Calculated properties

Compound, Case, Functional, Remark, Ni 2p3/2 CLS relative to the substrate component [eV], Initial-state component of the Ni 2p3/2 binding energy shift with respect to the substrate line [eV], Screening component of the substrate-referenced nickel 2p3/2 binding-energy shift [eV]
bare Ni(111) slab, "surface Ni atom (bonded to 9 Ni, and to S of the adsorbate; 0.1 Å above the adsorbate-free surface's top heavy atom; one of 2 alike) beside reacted EtSH (split into C2H5S (on Ni) and H (on Ni)), coverage 1.20 × 10¹⁴ cm⁻²", r²SCAN ΔSCF on r²SCAN+rVV10 geometries, "its lab check passed, but had no case like this; other products may be lower; about the mean of a spin-split line", -0.04, -0.27, 0.23